Simulation summary

Sr₂PdCoSi₂ (space group P4̄m2, No. 115) by r²SCAN -> formation energy per atom -0.52 eV/atom
BaZnSb₂ (space group P4/nmm, No. 129), under biaxial strain of +2.4% in the (001) plane by GGA-PBEsol (remark: doubtful) -> DOS within ~0.2 eV of EF 0.181 states/eV per atom
MnAgCuAl (space group F-43m), -1% biaxial strain in the (001) plane by LDA -> local orbital moment on the most magnetic species 0.009 μ_B
triclinic CaGe₂O₅ by HSE -> calculated band gap 4.64 eV
V3C (space group Pmmn) by r²SCAN -> average volume per atom 11.6 Å³/atom
Fe₂Co₂Ni (space group R3m, No. 160), under biaxial strain of -1.2% in the (0001) plane by GGA-PBEsol (remark: doubtful) -> DOS within ~0.2 eV of EF 1.187 states/eV per atom, spin polarization around the Fermi energy -23.23 %, average of the two in-plane principal stresses (tension taken as positive) -4.215 GPa
CoI₃ (space group C2/m, No. 12), ε_[010] = -0.8%, uniaxial by rev-vdW-DF2 -> mh* (harmonic average over directions) 1.384 m_0, strain energy Es 0.367 meV atom⁻¹, uniaxial stress σ (positive in tension) -0.462 GPa
Y₅NiSe₄ (space group I4/m, No. 87), under biaxial strain of +1.6% in the (001) plane by GGA-PBEsol -> DOS within ~0.2 eV of EF 0.696 states/eV per atom, strain energy Es 6.727 meV atom⁻¹, average of the two in-plane principal stresses (tension taken as positive) 2.783 GPa
Li₂NaTa₃O₉ (space group P3̄m1, No. 164) by r²SCAN -> effective mass of electrons 0.44 m_0
ordered SbGaS₂.₅Se₀.₅ (space group C2, No. 5) by HSE (remark: doubtful) -> effective mass of electrons 0.67 m_0
La₅Cd₂Sn (space group I4/mcm, No. 140) by r²SCAN -> mass density 6.647 g/cm³, average nearest-neighbour interatomic distance 3.270 Å, a-axis length 8.819 Å, lattice parameter c 13.34 Å, average Cd-site bond length (9 nearest neighbors) 3.343 Å
α-silver gallium oxide (space group R3̄m, No. 166), ε_[0001] = -0.8%, uniaxial by DSH -> calculated band gap 2.56 eV [measured: unstrained AgGaO2 (α, delafossite, R-3m): band gap 2.38 eV]
Co₄NiCu₃ (space group R3̄m, No. 166), under biaxial strain of +0.5% in the (101̄0) plane by GGA-PBEsol -> DOS within ~0.2 eV of EF 1.075 states/eV per atom, spin polarization around the Fermi energy -71.96 %, largest single-site spin moment (m_max) 1.610 μ_B, strain energy Es 0.522 meV atom⁻¹, average of the two in-plane principal stresses (tension taken as positive) 1.689 GPa
Ti3TaCo4Al4 (space group Pmm2), +1% biaxial strain in the (001) plane, other dimensions held by r²SCAN -> DOS within ~0.4 eV of EF 0.949 states/eV per atom, strain energy Es 3.035 meV atom⁻¹, average of the two in-plane principal stresses (tension taken as positive) 3.400 GPa
In3AlSb4 (space group Amm2) by SCAN0 (remark: doubtful: it includes the strain energy of another functional's geometry) -> energy relative to the I4̄2m ordering 7.198 meV atom⁻¹
GeSbS (space group C2/m) by rev-vdW-DF2 -> average volume per atom 25.7 Å³/atom
LiICl2 (space group P63/mmc), at 2 GPa by r²SCAN -> strong-absorption edge at α = 10 × 10⁴ cm⁻¹ 3.564 eV, R at 589 nm 15.11 %, real part of the complex refractive index at 589 nm 2.271, optical constant k at λ = 589 nm 0.042, real part of the complex refractive index at 193 nm 1.544, optical constant k at λ = 193 nm 0.616
MgAs₄O₈ (space group P1̄, No. 2) by HSE -> formation energy per atom -1.30 eV/atom
TaMo₃Se₈ (space group Imm2, No. 44) by r²SCAN -> DOS within ~0.4 eV of EF 0.303 states/eV per atom
UCo2In (space group Fm-3m) by LDA -> average volume per atom 15.4 Å³/atom
BeHgZn₂Te₄ (space group R3m, No. 160) by GGA-PBEsol -> bulk modulus B 49 GPa
CuV₃O₈ (space group C2/m, No. 12), under biaxial strain of +1% in the (010) plane by r²SCAN -> average volume per atom 12.2 Å³/atom
RuRh₂Al₃ (space group P3̄m1, No. 164) by GGA-PBEsol (remark: without LO-TO splitting) -> highest-frequency Γ mode without LO–TO splitting 335 1/cm
CaNi3Si2 (space group P6/mmm), +1% biaxial strain in the (10-10) plane by GGA-PBEsol -> calculated band gap 0.00 eV